We ran G0W0@ωB97X-D3(BJ)//ωB97X-D3(BJ) on gaseous SiF2(NH3) (name: amminedifluorosilicon) and found that its binding energy of occupied level 7 (counted from the highest, with levels of like energy grouped) is 16.2 eV, its binding energy of occupied level 8 (counted from the highest, with levels of like energy grouped) is 18.3 eV and its binding energy of occupied level 9 (counted from the highest, with levels of like energy grouped) is 18.9 eV. We ran ωB97M-V/C-PCM//B3LYP-D4 on the aqueous cleavage of the Si-O bond of Si(OH)3-OH by water (helped by acetic acid) (3 extra explicit H2O, [etchant] = 1 M, associative pathway) (remark: this method missed its lab check; the change with temperature is unreliable) and found that its log10 of the Eyring rate per bond in s⁻¹ (80 °C, 1 mol/L of etchant) is 0.2. We ran DFT-HSE06 on V_O near the a-ZrO₂/a-SiO₂ interface (4.1 Å from interface 2 in a-SiO₂, coordinated by 2 Si) (remark: one site in one model) and found that its net spin moment (charge state 0) is 0.00 μB and its shortest distance across the vacancy, Si-Si (charge state 0) is 2.43 Å. When V_O near the a-La₂O₃/a-HfO₂ interface (4.9 Å into the a-La₂O₃ layer from interface 1, bonded to 4 La, E_F at E_V(a-La₂O₃), reference: O₂ molecules) is calculated with DFT-r2SCAN (remark: one site in one model; the defect moves or rebonds away from this site; not converged with the cell's size; a lower structure may be missing; not checked against measurements), the formation energy (charge +2) is 0.40 eV. When the band of the Ge-O stretch of OH bonded to Ge (4 modes per cell) at the reacting site before the step O-H* + HfCl4 → O-HfCl3* + HCl on (2×1)-reconstructed Ge(100) surface with each dimer capped by one OH and one H and all OH on the same side of the row (cell area 1.3 nm²) is calculated with r2SCAN+rVV10 (remark: not checked against measurements), the infrared intensity (per cell, field normal to the surface) is 100 km/mol. We ran PBEsol on HSE06 geometries on Cl on O's site next to F on O's site in monoclinic ZrO2 [P21/c] (charge +1, spin 1/2, on the O site with 3 Zr at a mean 2.09 Å and the O site with 3 Zr at a mean 2.09 Å, about C1 symmetry, nucleus: Zr with 7 O at 2.05 to 2.28 Å, 3.18 Å from the atom with the most spin) (remark: not checked against measurements) and found that its quadrupole coupling eQVzz/h of ⁹¹Zr is -10.5 MHz. When Al(CH3CH(CH2)CH3)2(MeCp) adsorbed on Al-terminated D023-ZrAl3(110) is calculated with detailed balance with unit sticking on optB88-vdW//rev-vdW-DF2 (remark: the same calculation in rev-vdW-DF2 missed its lab check on binding energies), the log10 of the desorption rate constant in s⁻¹ (200 °C) is 4.9, the log10 of the desorption rate constant in s⁻¹ (300 °C) is 7.4 and the log10 of the desorption rate constant in s⁻¹ (400 °C) is 9.2. We ran RPBE-D3//r2SCAN+rVV10 on MgCp2 adsorbed on bare In0.5Ga0.5As(110) (molecularly adsorbed at 0.69 per nm²) (remark: the same calculation in r2SCAN+rVV10 missed its lab check; partly dissociated, with a bond stretched by over 18%; the alloy is an ordered stand-in) and found that its adsorption energy (negative if bound) is -0.94 eV.